First-principles data

Task: estimate the HSE06 on r2SCAN geometries result for InAs (F-43m) with Cd on 6.25% of the In sites (1.1×10²¹ cm⁻³) (periodic array of neutral dopants, at the undoped r2SCAN+rVV10 lattice, no spin-orbit coupling) (remark: this method missed its lab check).
Answer: theoretical shift in band-gap energy when the undoped host is given as many holes, balanced by a uniform negative background charge -0.011 eV, optical bandgap increase of the undoped host with as many holes in a homogeneous neutralizing background 0.585 eV, conductivity effective mass of the undoped host with an equal hole concentration in jellium 0.478 m_e and unscreened plasma frequency ħω_p (undoped host, same hole density, compensating jellium) 1.79 eV

Task: estimate the TASK on r2SCAN+rVV10 geometries result for phosphorus-doped 2H-MoS2 (P63/mmc) at a doping level of 3.7×10²⁰ atoms/cm³ (1% S-site substitution) (layered bulk crystal, periodic neutral dopants, pristine r2SCAN+rVV10 cell, no SOC) (remark: the same calculation in HSE06 missed its lab check; the band edge that is followed isn't the host's outermost in this method).
Answer: theoretical shift in band-gap energy when the undoped host is given as many holes, balanced by a uniform negative background charge 0.003 eV

Task: estimate the TASK on r2SCAN geometries result for B-doped 3C-SiC (F-43m) with 6.25% of the Si sites substituted (3.0×10²¹ cm⁻³) (periodically doped with neutral impurities, r2SCAN cell parameters from before doping, excluding SOC) (remark: the same calculation in HSE06 missed its lab check).
Answer: theoretical shift in band-gap energy when the undoped host is given as many holes, balanced by a uniform negative background charge 0.082 eV, conductivity effective mass of the undoped host with an equal hole concentration in jellium 0.704 m_e and unscreened plasma frequency ħω_p (undoped host, same hole density, compensating jellium) 2.43 eV

Q: What does TASK on r2SCAN geometries give for Si3Ge (P-4m2) with In on 2.08% of the Si sites (7.5×10²⁰ cm⁻³) (ordered alloy, periodic array of neutral dopants, site beside 2 Si and 2 Ge, at the undoped r2SCAN lattice, site symmetry mm2, no spin-orbit coupling) (remark: the same calculation in HSE06 missed its lab check; another form is close in energy, and other methods may prefer it)?
A: The theoretical shift in band-gap energy when the undoped host is given as many holes, balanced by a uniform negative background charge is 0.017 eV, the conductivity effective mass of the undoped host with an equal hole concentration in jellium is 0.316 m_e and the unscreened plasma frequency ħω_p (undoped host, same hole density, compensating jellium) is 1.81 eV.

Task: estimate the LAK on r2SCAN geometries result for bulk SiGe (F-43m) in which In substitutes for 6.25% of the Ge (N_In = 1.5×10²¹ cm⁻³) (ordered alloy, periodic dopants in charge state q = 0, undoped lattice parameters from r2SCAN, w/o SOC) (remark: the same calculation in HSE06 missed its lab check).
Answer: theoretical shift in band-gap energy when the undoped host is given as many holes, balanced by a uniform negative background charge 0.030 eV, conductivity effective mass of the undoped host with an equal hole concentration in jellium 0.365 m_e and unscreened plasma frequency ħω_p (undoped host, same hole density, compensating jellium) 2.35 eV

Task: estimate the HSE06 on r2SCAN geometries result for GaAs (F-43m) with Si on 6.25% of the Ga sites (1.4×10²¹ cm⁻³) (periodic array of neutral dopants, at the undoped r2SCAN lattice, no spin-orbit coupling) (remark: this method missed its lab check).
Answer: theoretical host band gap change from the same number of free electrons alone (jellium countercharge, no dopant atoms) -0.014 eV

Q: What does LAK on r2SCAN geometries give for tin-doped R3m InGaZnO4 with a dopant concentration of 3.1×10²¹ cm⁻³ (25% of the gallium sites) (Ga/Zn layer-ordered crystal, periodic neutral dopants, pristine r2SCAN cell, no SOC) (remark: the same calculation in HSE06 missed its lab check)?
A: The theoretical host band gap change from the same number of free electrons alone (jellium countercharge, no dopant atoms) is 0.034 eV, the increase in the optical gap ΔEg,opt (undoped host, equal electron density in jellium) is 2.003 eV, the conductivity effective mass of the undoped host with an equal electron concentration in jellium is 0.644 m_e and the bare plasma energy of the jellium-doped host at the same electron density is 2.56 eV.

Task: estimate the TASK on r2SCAN geometries result for SnO2 (P42/mnm) with Ta on 2.08% of the Sn sites (5.7×10²⁰ cm⁻³) (periodic array of neutral dopants, at the undoped r2SCAN lattice, no spin-orbit coupling) (remark: the same calculation in HSE06 missed its lab check).
Answer: theoretical host band gap change from the same number of free electrons alone (jellium countercharge, no dopant atoms) -0.010 eV, increase in the optical gap ΔEg,opt (undoped host, equal electron density in jellium) 0.949 eV, conductivity effective mass of the undoped host with an equal electron concentration in jellium 0.357 m_e and bare plasma energy of the jellium-doped host at the same electron density 1.49 eV

Task: estimate the HSE06 on r2SCAN geometries result for Ge-doped β-Ga2O3 (C2/m, 2.5% of Ga sites substituted, 9.5×10²⁰ cm⁻³) (periodically repeated neutral dopants, site with 4 O neighbors and point symmetry m, r2SCAN lattice constants of the pristine host, no SOC) (remark: this method missed its lab check; another form is close in energy, and other methods may prefer it).
Answer: theoretical host band gap change from the same number of free electrons alone (jellium countercharge, no dopant atoms) -0.108 eV, increase in the optical gap ΔEg,opt (undoped host, equal electron density in jellium) 0.978 eV, conductivity effective mass of the undoped host with an equal electron concentration in jellium 0.404 m_e and bare plasma energy of the jellium-doped host at the same electron density 1.80 eV

Q: What does TASK on r2SCAN geometries give for InAs (F-43m) with Si on 1.56% of the In sites (2.8×10²⁰ cm⁻³) (periodic array of neutral dopants, at the undoped r2SCAN+rVV10 lattice, no spin-orbit coupling) (remark: the same calculation in HSE06 missed its lab check)?
A: The theoretical host band gap change from the same number of free electrons alone (jellium countercharge, no dopant atoms) is -0.011 eV.

Q: What does HSE06 on r2SCAN geometries give for 4H-SiC (P63mc) at a substitutional B doping level of 7.6×10²⁰/cm³ (1.56% of Si lattice sites) (ordered array of neutral impurities on hexagonal (h) sites, 4 nearest-neighbor C, pure host's r2SCAN lattice, local symmetry 3m, spin-orbit coupling neglected) (remark: this method missed its lab check; another form is close in energy, and other methods may prefer it)?
A: The theoretical shift in band-gap energy when the undoped host is given as many holes, balanced by a uniform negative background charge is -0.021 eV, the conductivity effective mass of the undoped host with an equal hole concentration in jellium is 1.02 m_e and the unscreened plasma frequency ħω_p (undoped host, same hole density, compensating jellium) is 1.01 eV.

Task: estimate the HSE06 on r2SCAN geometries result for InAs (F-43m) with Si on 3.12% of the As sites (5.6×10²⁰ cm⁻³) (periodic array of neutral dopants, at the undoped r2SCAN+rVV10 lattice, no spin-orbit coupling) (remark: this method missed its lab check).
Answer: theoretical shift in band-gap energy when the undoped host is given as many holes, balanced by a uniform negative background charge -0.008 eV, optical bandgap increase of the undoped host with as many holes in a homogeneous neutralizing background 0.382 eV, conductivity effective mass of the undoped host with an equal hole concentration in jellium 0.449 m_e and unscreened plasma frequency ħω_p (undoped host, same hole density, compensating jellium) 1.31 eV

Task: estimate the TASK on r2SCAN geometries result for Si3Ge:In (P-4m2, [In] = 2.5×10²⁰ cm⁻³, 0.694% of Si sites) (ordered alloy, periodic array of neutral dopants, site beside 2 Si and 2 Ge, at the undoped r2SCAN lattice, site symmetry mm2, no spin-orbit coupling) (remark: the same calculation in HSE06 missed its lab check; another form is close in energy, and other methods may prefer it).
Answer: theoretical shift in band-gap energy when the undoped host is given as many holes, balanced by a uniform negative background charge 0.006 eV, conductivity effective mass of the undoped host with an equal hole concentration in jellium 0.287 m_e and unscreened plasma frequency ħω_p (undoped host, same hole density, compensating jellium) 1.10 eV

Task: estimate the TASK on r2SCAN geometries result for bulk InAs (F-43m) in which Mg substitutes for 6.25% of the In (N_Mg = 1.1×10²¹ cm⁻³) (neutral dopants in a periodic supercell, lattice constants fixed at the undoped r2SCAN+rVV10 values, without SOC) (remark: the same calculation in HSE06 missed its lab check).
Answer: theoretical shift in band-gap energy when the undoped host is given as many holes, balanced by a uniform negative background charge 0.024 eV, optical bandgap increase of the undoped host with as many holes in a homogeneous neutralizing background 0.595 eV, conductivity effective mass of the undoped host with an equal hole concentration in jellium 0.490 m_e and unscreened plasma frequency ħω_p (undoped host, same hole density, compensating jellium) 1.77 eV

Q: What does HSE06 on r2SCAN geometries give for hafnium-doped R3m InGaZnO4 with a dopant concentration of 1.4×10²¹ cm⁻³ (11.1% of the zinc sites) (Ga/Zn layer-ordered crystal, periodic neutral dopants, pristine r2SCAN cell, no SOC) (remark: this method missed its lab check)?
A: The theoretical host band gap change from the same number of free electrons alone (jellium countercharge, no dopant atoms) is -0.200 eV, the increase in the optical gap ΔEg,opt (undoped host, equal electron density in jellium) is 1.808 eV, the conductivity effective mass of the undoped host with an equal electron concentration in jellium is 0.593 m_e and the bare plasma energy of the jellium-doped host at the same electron density is 2.52 eV.

Task: estimate the LAK on r2SCAN geometries result for SiGe (space group F-43m) doped with 2.2×10²⁰ cm⁻³ Ga occupying 0.926% of the Ge sublattice (ordered alloy, periodic dopants in charge state q = 0, undoped lattice parameters from r2SCAN, w/o SOC) (remark: the same calculation in HSE06 missed its lab check).
Answer: theoretical shift in band-gap energy when the undoped host is given as many holes, balanced by a uniform negative background charge 0.004 eV, conductivity effective mass of the undoped host with an equal hole concentration in jellium 0.305 m_e and unscreened plasma frequency ħω_p (undoped host, same hole density, compensating jellium) 0.991 eV

Q: What does r²SCAN give for germanium-doped R3m InGaZnO4 with a dopant concentration of 1.4×10²¹ cm⁻³ (11.1% of the zinc sites) (Ga/Zn layer-ordered crystal, periodic neutral dopants, pristine r2SCAN cell, no SOC) (remark: the same calculation in HSE06 missed its lab check)?
A: The theoretical host band gap change from the same number of free electrons alone (jellium countercharge, no dopant atoms) is -0.001 eV, the increase in the optical gap ΔEg,opt (undoped host, equal electron density in jellium) is 1.893 eV, the conductivity effective mass of the undoped host with an equal electron concentration in jellium is 0.633 m_e and the bare plasma energy of the jellium-doped host at the same electron density is 2.44 eV.

Q: What does TASK on r2SCAN geometries give for Si (Fd-3m) with B on 1.56% of the Si sites (7.7×10²⁰ cm⁻³) (periodic array of neutral dopants, at the undoped r2SCAN lattice, no spin-orbit coupling) (remark: the same calculation in HSE06 missed its lab check)?
A: The theoretical shift in band-gap energy when the undoped host is given as many holes, balanced by a uniform negative background charge is 0.017 eV, the conductivity effective mass of the undoped host with an equal hole concentration in jellium is 0.333 m_e and the unscreened plasma frequency ħω_p (undoped host, same hole density, compensating jellium) is 1.79 eV.

Task: estimate the LAK on r2SCAN+rVV10 geometries result for 2H-MoS2 (P63/mmc) with Nb on 12.5% of the Mo sites (2.3×10²¹ cm⁻³) (bulk layered crystal, periodic array of neutral dopants, at the undoped r2SCAN+rVV10 lattice, no spin-orbit coupling) (remark: the same calculation in HSE06 missed its lab check).
Answer: theoretical shift in band-gap energy when the undoped host is given as many holes, balanced by a uniform negative background charge 0.011 eV, conductivity effective mass of the undoped host with an equal hole concentration in jellium 0.978 m_e and unscreened plasma frequency ħω_p (undoped host, same hole density, compensating jellium) 1.80 eV

Q: What does r²SCAN give for F-43m SiGe with [Tl_Ge] = 1.5×10²¹ cm⁻³ (6.25% of Ge sites) (ordered alloy, periodic array of neutral dopants, at the undoped r2SCAN lattice, no spin-orbit coupling) (remark: the same calculation in HSE06 missed its lab check)?
A: The theoretical shift in band-gap energy when the undoped host is given as many holes, balanced by a uniform negative background charge is 0.032 eV, the conductivity effective mass of the undoped host with an equal hole concentration in jellium is 0.349 m_e and the unscreened plasma frequency ħω_p (undoped host, same hole density, compensating jellium) is 2.41 eV.

Q: What does TASK on r2SCAN geometries give for 3C-SiC (F-43m) with As on 3.7% of the C sites (1.8×10²¹ cm⁻³) (periodic array of neutral dopants, at the undoped r2SCAN lattice, no spin-orbit coupling) (remark: the same calculation in HSE06 missed its lab check)?
A: The theoretical host band gap change from the same number of free electrons alone (jellium countercharge, no dopant atoms) is -0.053 eV, the conductivity effective mass of the undoped host with an equal electron concentration in jellium is 0.354 m_e and the bare plasma energy of the jellium-doped host at the same electron density is 2.64 eV.

Task: estimate the LAK on r2SCAN geometries result for bulk InP (F-43m) in which Se substitutes for 6.25% of the P (N_Se = 1.2×10²¹ cm⁻³) (neutral dopants in a periodic supercell, lattice constants fixed at the undoped r2SCAN+rVV10 values, without SOC) (remark: the same calculation in HSE06 missed its lab check).
Answer: theoretical host band gap change from the same number of free electrons alone (jellium countercharge, no dopant atoms) -0.007 eV

Task: estimate the LAK on r2SCAN geometries result for N-doped 3C-SiC (F-43m) with 3.7% of the C sites substituted (1.8×10²¹ cm⁻³) (periodically doped with neutral impurities, r2SCAN cell parameters from before doping, excluding SOC) (remark: the same calculation in HSE06 missed its lab check).
Answer: theoretical host band gap change from the same number of free electrons alone (jellium countercharge, no dopant atoms) -0.060 eV, conductivity effective mass of the undoped host with an equal electron concentration in jellium 0.385 m_e and bare plasma energy of the jellium-doped host at the same electron density 2.53 eV

Q: What does r2SCAN on r2SCAN+rVV10 geometries give for arsenic-doped 2H-MoSe2 (P63/mmc) at a doping level of 3.2×10²⁰ atoms/cm³ (1% Se-site substitution) (layered bulk crystal, periodic neutral dopants, pristine r2SCAN+rVV10 cell, no SOC) (remark: the same calculation in HSE06 missed its lab check)?
A: The theoretical shift in band-gap energy when the undoped host is given as many holes, balanced by a uniform negative background charge is 0.004 eV, the conductivity effective mass of the undoped host with an equal hole concentration in jellium is 0.963 m_e and the unscreened plasma frequency ħω_p (undoped host, same hole density, compensating jellium) is 0.680 eV.